reaction Ru(chd)* → Ru* + chd* on Ru(10-15), chd: 1,3-cyclohexadiene | r2SCAN+rVV10//rev-vdW-DF2 (remark: the same calculation in rev-vdW-DF2 missed its lab check) | energy barrier for the surface reaction from the adsorbed initial state: 0.64 eV
the reaction NH2* → NH* + H* on Mo(110) precovered with 7.1 NH per nm², 1.12 nm² cell | RPBE//rev-vdW-DF2 (remark: the layer has a lower arrangement that the search missed; the barrier may be too high, as the path starts above the reactants' lowest state; the layer rearranges into a lower form than its reference; the search may have missed a lower arrangement of the layer) | energy barrier for the surface reaction from the adsorbed initial state: 0.63 eV | transition-state destabilization relative to the clean surface, both energies referenced to the gas (positive = less stable): 0.30 eV